Computed values

Q: What does DFT-PBEsol give for tetragonal K<sub>2</sub>Ge<sub>2</sub>Cl<sub>3</sub>Br<sub>3</sub> (No. 115) (at the lattice parameters of Rb<sub>2</sub>Ge<sub>2</sub>Cl<sub>3</sub>Br<sub>3</sub>)?
A: The CBM effective mass is 0.08 m_e.

Q: What does optB88-vdW give for trigonal CdZn<sub>5</sub>S<sub>3</sub>Se<sub>3</sub> (No. 156) (applied [1-100]–[11-20] shear of +1.5%)?
A: The CBM effective mass is 0.11 m_e.

Q: What does DFT-PBE give for Mg2GeSiN4 (Pc) (+1.6% uniaxial strain along [100])?
A: The CBM effective mass is 0.30 m_e.

Task: estimate the DFT-r2SCAN result for cubic CsTlCl<sub>3</sub> (No. 225) (uniaxial [111] strain of +1%) (remark: doubtful).
Answer: CBM effective mass 0.30 m_e

Task: estimate the PBE+D3(BJ) result for W2MoS4Se2 (P3m1) (+2% uniaxial strain along [0001]) (remark: doubtful).
Answer: CBM effective mass 0.56 m_e

Q: What does optB88-vdW give for h-BN (P63/mmc) (+2% uniaxial strain along [0001])?
A: The CBM effective mass is 0.53 m_e.

Q: What does DFT-r2SCAN give for ordered PbSe$_{0.25}$S$_{0.25}$Te$_{0.5}$ (P2/m, monoclinic) (remark: doubtful)?
A: The CBM effective mass is 0.16 m_e.

Q: What does DFT-PBE give for cristobalite-type BPO<sub>4</sub> (No. 82) (uniaxial [110] strain of -1.5%)?
A: The CBM effective mass is 0.58 m_e.

Q: What does DFT-PBE give for CaSrZr2O6 (P4/mmm) (at 3 GPa)?
A: The CBM effective mass is 0.51 m_e.

Task: estimate the mBJ result for monoclinic Mg<sub>2</sub>TiSiO<sub>6</sub> (No. 8) (at the lattice parameters of Mg<sub>2</sub>SiGeO<sub>6</sub>) (remark: doubtful).
Answer: CBM effective mass 2.03 m_e

Task: estimate the r²SCAN+SOC result for vacancy-ordered double perovskite Cs<sub>2</sub>SnCl<sub>6</sub>.
Answer: CBM effective mass 0.61 m_e

Task: estimate the DFT-PBEsol result for cubic LaAlO<sub>3</sub> ((111) plane strained biaxially by -1.2%).
Answer: CBM effective mass 0.51 m_e

Q: What does mBJ give for tetragonal GeSc<sub>2</sub>Se<sub>2</sub>Te<sub>2</sub> (No. 119)?
A: The CBM effective mass is 0.54 m_e.

Q: What does GFN1-xTB (tight binding) give for monoclinic ordered WS<sub>1.25</sub>Se<sub>0.75</sub> (No. 6) ((001) plane strained biaxially by +0.5%)?
A: The CBM effective mass is 0.57 m_e.

Q: What does DFT-PBEsol give for monoclinic LaY<sub>5</sub>Al<sub>2</sub>O<sub>12</sub> (No. 8) (applied [001]–[010] shear of +3.38%)?
A: The CBM effective mass is 0.50 m_e.

Task: estimate the DFT (LDA) result for tetragonal LuBiSc<sub>2</sub>O<sub>6</sub> (No. 123).
Answer: CBM effective mass 0.30 m_e